Calculated properties

r²SCAN predicts that BaGa2GeO8Si in C2/c (no spin) has a bulk modulus B0 of 80 GPa. r²SCAN gives Ge8Li19RhSc4 in F-43m (no spin) a bulk modulus B0 of 50 GPa. r2SCAN+rVV10 predicts that CrPS4 in C2/m has a bulk modulus B0 of 32 GPa. r²SCAN predicts that N3PZn2 in Imm2 has a bulk modulus B0 of 192 GPa. r2SCAN+U gives Fe3O6Rh in Cm a bulk modulus B0 of 164 GPa. r2SCAN+U predicts that C2FeLi2MnO14Zn6 in P1 has a bulk modulus B0 of 106 GPa. GGA-PBEsol gives MAX-phase Cr2GaN a bulk modulus B0 of 185 GPa. r²SCAN gives CsCd4Fe5S12 in P1 a bulk modulus B0 of 31 GPa. r²SCAN predicts that CrRu6V3Zn2 in P-3m1 has a bulk modulus B0 of 250 GPa. r2SCAN+U predicts that Al2CuO4 in I-4 has a bulk modulus B0 of 117 GPa. r²SCAN gives Cs5Ge2S6Te in C2/m a bulk modulus B0 of 11 GPa. r²SCAN predicts that MgCoAlGeO6 in R-3 has a bulk modulus B0 of 230 GPa. r²SCAN predicts that Ti3Mo2Mn4Al3C6 in Cmcm has a bulk modulus B0 of 159 GPa. r²SCAN predicts that CoPV6 in Pm-3 has a bulk modulus B0 of 211 GPa. r2SCAN+rVV10 predicts that BiBrHg3S3Se in P63mc has a bulk modulus B0 of 32 GPa. r2SCAN+rVV10 predicts that O4SeTe in Pmc21 has a bulk modulus B0 of 38 GPa.